First-principles data

We ran r2SCAN+rVV10 on the (102) surface of Mg2CdZnSe4 [I-42m] (ending in Mg2CdZnSe4 over Mg2CdZnSe4) and found that its tensile surface stress averaged over directions is 0.2 N/m.

We ran r²SCAN on the (001) surface of ZnAg2 [I4/mmm, tetragonal] (Ag-terminated, with Zn beneath) and found that its work function is 4.22 eV.

When a promethium atom occupying a copper lattice site in kesterite-type SnZnCu2S4 (site 2c at 0 0.5 0.25, in the growth that favours it most) is calculated with r2SCAN with HSE06 band edges (remark: further charges may be stable), the formation energy with Fermi level in mid gap is 2.64 eV.

We ran HSE on the (010) surface of IrSr3O6 [P21/c, monoclinic] (O-terminated, with O and SrO beneath, from the bulk band edges) and found that its electron affinity is 4.26 eV.

When the (10-10) surface of BiNiTeO6 [P-31c] (ending in Ni (out of NiTe) over 2 O, 2 O, Te (out of NiTe) and Bi2O4) is calculated with r²SCAN, the outer atoms move out from slab middle (Ni) is -0.39 Å.

We ran r²SCAN on the (100) surface of TiAuIn [F-43m] (ending in half a plane of Au over TiIn) and found that its work function is 4.28 eV.

We ran r2SCAN+rVV10 with HSE06 band edges on the magnesium vacancy in ordered Mg0.5Cd0.5Te [Pmn21, orthorhombic] (remark: further charges may be stable) and found that its transition level above valence band (+2/0) is 0.33 eV, its transition level below conduction band (+2/0) is 2.02 eV, its transition level above valence band (-1/-2) is 1.04 eV and its transition level below conduction band (-1/-2) is 1.31 eV.

We ran HSE on the (001) surface of Pb4AgO4Cl [P4/n, tetragonal] (terminated by half a plane of Cl, with 4 Pb beneath, from the bulk band edges) and found that its electron affinity is 2.97 eV.

We ran r²SCAN on the (112) surface of Pt2YSi2 [P4/nmm, tetragonal] (PtSi-terminated, with Y2Pt2Si2 beneath) and found that its surface energy is 1.30 J/m2.

When Nb5Se8 [C2/m, monoclinic] is calculated with r2SCAN+rVV10, the energy of formation is -1.02 eV/atom.

We ran r²SCAN on the (01-12) surface of Zr3Y5N8 [R-3m, rhombohedral] (Y2Zr2N4-terminated, with Y3ZrN4 beneath and, on the other side, Y3ZrN4-terminated, with Y2Zr2N4 beneath) and found that its mean surface energy is 1.32 J/m² and its mean tensile surface stress averaged over directions is 2.7 N/m.

When Tm on Ba's site in Ba2TmNbO6 [Fm-3m] is calculated with r2SCAN with HSE06 band edges (remark: further charges may be stable), the zero phonon line (hole capture at charge 0) is 3.91 eV, the relaxation energy (hole capture at charge 0) is 0.89 eV, the mean phonon energy (hole capture at charge 0) is 76 meV, the classical barrier to nonradiative capture (hole capture at charge 0) is 2.56 eV, the emission peak if radiative (hole capture at charge 0) is 3.02 eV and the emission width at 300 K (hole capture at charge 0) is 0.65 eV.